PBEsol+DMFT predicts that Ti3C2 [R-3c, No. 167] has a largest screened d-shell local moment in the paramagnetic phase of 0.107 μ_B, a largest instantaneous d-shell magnetic moment of 1.555 μ_B and an effective mass enhancement of 1.130.

PBEsol+DMFT predicts that Co2N [Pnnm, No. 58] ([010], [100] shear strain component = +3.6%) has a largest screened d-shell local moment in the paramagnetic phase of 0.390 μ_B, a largest instantaneous d-shell magnetic moment of 1.593 μ_B and an effective mass enhancement of 1.669.

PBEsol+DMFT gives Lu2PdAg [P4/mmm] (on the lattice of Y2PdAg) a largest screened d-shell local moment in the paramagnetic phase of 0.022 μ_B, a largest instantaneous d-shell magnetic moment of 0.763 μ_B and an effective mass enhancement of 1.004.

PBEsol+DMFT gives Ru3TiO8 [Immm, No. 71] a largest screened d-shell local moment in the paramagnetic phase of 0.938 μ_B, a largest instantaneous d-shell magnetic moment of 1.832 μ_B and an effective mass enhancement of 1.924.

PBEsol+DMFT predicts that Cd2Gd2NiPtGe4 [C222] has a largest screened d-shell local moment in the paramagnetic phase of 0.038 μ_B, a largest instantaneous d-shell magnetic moment of 0.951 μ_B and an effective mass enhancement of 1.067.

PBEsol+DMFT predicts that Ni4PtCo [P2/m, No. 10] has a largest screened d-shell local moment in the paramagnetic phase of 1.368 μ_B, a largest instantaneous d-shell magnetic moment of 1.796 μ_B and an effective mass enhancement of 2.603.

PBEsol+DMFT gives HgMn2Mg3Te6 [P3m1, No. 156] (remark: not the ground state) a largest screened d-shell local moment in the paramagnetic phase of 4.839 μ_B and a largest instantaneous d-shell magnetic moment of 4.856 μ_B.

PBEsol+DMFT gives Rh3ScB2 [P6/mmm, No. 191] a largest screened d-shell local moment in the paramagnetic phase of 0.065 μ_B, a largest instantaneous d-shell magnetic moment of 1.236 μ_B and an effective mass enhancement of 1.062.